HfMn3 [No. 107] by r²SCAN => net magnetic moment 0.00 μB/atom